Calculated properties

Within collision-limit rate theory on PBE0-D3(BJ)//ωB97X-D3(BJ), the vapor-phase ligand metathesis of ZrCl4 with In(CH3)3 giving Zr(CH3)Cl3 and In(CH3)2Cl (remark: not checked against measurements; no saddle was found, and the real rate may be far lower) is found to have a log10 of an upper bound on the high-pressure-limit rate coefficient in cm³ molecule⁻¹ s⁻¹ at 100 °C of -12.1, a log10 of an upper bound on the high-pressure-limit rate coefficient in cm³ molecule⁻¹ s⁻¹ at 200 °C of -11.4, a log10 of an upper bound on the high-pressure-limit rate coefficient in cm³ molecule⁻¹ s⁻¹ at 300 °C of -10.9 and a log10 of an upper bound on the high-pressure-limit rate coefficient in cm³ molecule⁻¹ s⁻¹ at 400 °C of -10.6. Within B3LYP-D4/C-PCM with no outer waters, the dication [Pt(C3H4N2)2(H2O)2]²⁺ in water (square planar, singlet, ligand bound by 2 ring N, protonated at ring N ×2; ligand, in any protonation state: imidazole) is found to have a Pt–N(ring) bond length of 1.989 Å and a Pt–Ow bond distance of 2.092 Å. Cleavage along the (11-20) plane of cobalt (P6_3/mmc) was studied in DFT-PBEsol (remark: this method missed its lab check; leaves out plastic flow and lattice trapping), where its minimum Griffith mode-I fracture toughness over crack-front directions equals 1.40 MPa m^0.5 and its ideally brittle (Griffith) mode I toughness, maximised over crack front orientation equals 1.44 MPa m^0.5. Within r2SCAN+rVV10, a slab model of the tetragonal HfO2 (101) surface (P42/nmc, free-standing, 6 cation layers) (hkl for a 3.6 × 3.6 × 5.2 Å cell, bare, 2 × (Hf → Lu) and 1 V_O per 45 Å² cell, dopants mid-slab) (remark: not checked against measurements; includes the doped film's leaving its phase) is found to have a mean doping-induced bond-vector change in cation layer 1 from the surface, averaged over both faces of 0.43 Å, a mean doping-induced bond-vector change in cation layer 2 from the surface, averaged over both faces of 0.43 Å and a mean doping-induced bond-vector change in cation layer 3 from the surface, averaged over both faces of 0.50 Å. An O atom (bonded to 3 In and 1 Zn; 3.77 Å from the defect) at an O vacancy with one H 3.4 Å away (charge -1; as H on metal; the missing O was bonded to 3 In and 1 Zn; the metals nearest to the vacant site are In at 1.7 Å, Zn at 2.0 Å, Zn at 2.2 Å, Zn at 2.7 Å and Zn at 3.0 Å) in amorphous In-Zn oxide (In:Zn = 1:3) was studied in LAK on r2SCAN geometries (remark: such values missed their lab check; a learned potential made the glass; it may ionize in a larger cell; metals trap two of the electrons, and in HSE06 such forms are almost never as stable as charge +1; the sign means little, as η is near 1), where its ¹⁷O quadrupolar coupling constant C_Q equals -3.68 MHz. Within rev-vdW-DF2, H2O2(ad) → OOH(ad) + H(ad) on EtCp/Ir(111) (EtCp precoverage 1.9 × 10¹⁴ cm⁻²) (1.61 nm² surface supercell) (remark: this method missed its lab check on clean surfaces' barriers; any barrier to entering the layer is left out) is found to have a TS energy vs. gas-phase reactant of -0.35 eV. Within TASK, O vacancy close to the Si(001)/Si4O5N2 interface (4.8 Å from interface 2 in a-Si4O5N2, coordinated by 2 Si) (remark: one site in one model; one charge is only metastable; the carrier is trapped on other atoms nearby; its rebonding leaves an atom further out short of a bond; not converged with the cell's size; the same calculation in HSE06 missed its lab check) is found to have a thermodynamic charge-state transition energy (+2/+1) from the top of the silicon valence band of -0.09 eV. Within PBEsol on HSE06 geometries, Si on C's site next to vanadium (V, which isn't a vacancy) on Si's site in 4H-SiC (P63mc) (4H polytype, charge 0, spin 1/2, on the quasi-cubic site of C and the quasi-cubic site of Si, about C1 symmetry, nucleus: Si with 3 Si at 2.18 to 2.19 Å and 1 V at 2.28 Å, part of the defect, 2.28 Å from the atom with the most spin) is found to have a net unpaired spin inside the atomic Voronoi polyhedron of 0.002 electrons. Within RPBE//r2SCAN+rVV10, the reaction In* + 3 F* + THF(g) → In vacancy + InF3(THF)(g) at a top In atom (originally bonded to 3 O and 3 F) on fluorinated bixbyite In2O3(111) with 3.4 F/nm² (surface unit cell of 1.78 nm²) (remark: not checked against measurements) is found to have an overall reaction energy, normalized per atom removed of 3.01 eV. SiCl4 adsorbed on Si-terminated CoSi2(111) precovered with 2.7 Me-amd per nm² (1.49 nm² cell, Me-amd: N,N'-dimethylacetamidinate) was studied in rev-vdW-DF2 (remark: the layer has a lower arrangement that the search missed), where its Bader charge on the adsorbate (net) equals -0.09 e, its work function change upon adsorption, ΔΦ equals 0.37 eV and its highest unscaled harmonic adsorbate frequency ω_max equals 585 cm^-1. Within harmonic transition-state theory on r2SCAN+rVV10//rev-vdW-DF2, dissociation of adsorbed CN into C* and N* on Rh(100) (remark: the same calculation in rev-vdW-DF2 missed its lab check on barriers) is found to have a log10 of the rate constant of the forward reaction in s⁻¹ at 200 °C of -5.3, a log10 of the rate constant of the forward reaction in s⁻¹ at 300 °C of -2.1, a log10 of the rate constant of the forward reaction in s⁻¹ at 400 °C of 0.1 and a log10 of the reverse rate constant in s⁻¹ at 300 °C, per site at unit coverages of -7.8. The reaction H2S(g) → SH* + H* (dissociative adsorption) at the two atoms of one dimer (bare As and bare As) on clean AlAs(001)-c(4×4)β (the dimer is the middle one of its block, 1.28 nm² cell) was studied in r2SCAN+rVV10 (remark: this method missed its lab check on barriers), where its Ea (from the adsorbed state) equals 1.34 eV, its energy of the transition state with respect to the infinitely separated reactants equals 1.11 eV, its activation barrier for the reverse reaction equals 0.28 eV and its overall kinetic barrier (largest E_later − E_earlier over all pairs of states) equals 1.34 eV. A Zn atom (bonded to 4 O at 1.94 to 2.08 Å) in a-InGaZnO (In:Ga:Zn = 5:1:3) (quenched, defect-free, sample ID 5) was studied in LAK on r2SCAN geometries (remark: such values missed their lab check; a learned potential made the glass), where its electric quadrupole interaction constant C_Q(⁶⁷Zn) equals 41.4 MHz. Dissolved Os in NiSi2 (Fm-3m) (rich limits set by the pure elements or spontaneous vacancies, ignoring other compounds) was studied in DFT (r2SCAN) (remark: this method missed its lab check), where its equilibrium Ea for Ni-vacancy-assisted diffusion from the ground-state site, Ni-rich equals 6.44 eV and its Q (V_Ni mechanism, equilibrium, Si-rich, from the most stable site) equals 6.11 eV. Within rev-vdW-DF2//r2SCAN+rVV10, the reaction Br(g) → Br(surface) on Mo(211) surface carrying 6.2 adsorbed bromine atoms per nm², with no termination before adsorption (surface unit cell of 0.97 nm²) (remark: r2SCAN+rVV10 missed its lab check; r2SCAN+rVV10's magnetism here may be an artefact) is found to have an avg. reaction energy, zero to current coverage of -4.05 eV. SiGe cluster model Si(GeH3)3-H undergoing Si-H oxidation by aqueous ClO⁻ (explicit solvation by 3 extra waters, 1 molar etchant, oxidation in more than one elementary step) was studied in ωB97M-V/SMD//B3LYP-D4 (remark: this method missed its lab check), where its Gibbs energy change ΔG for forming the prereaction complex from the separated reactants at 25 °C equals 29.7 kJ mol⁻¹, its activation free energy from the separated reactants to the first transition state (Si–O bond formation) at 25 °C equals 47.2 kJ mol⁻¹, its G(adduct intermediate) − G(separated reactants) at 25 °C equals 44.6 kJ mol⁻¹, its relative Gibbs free energy of transition state 2 vs. separated reactants, H–O bond forming, Si–H and O–Cl bonds breaking, at 25 °C equals 100.2 kJ mol⁻¹ and its G(product complex) − G(separated reactants) at 25 °C equals -361.0 kJ mol⁻¹.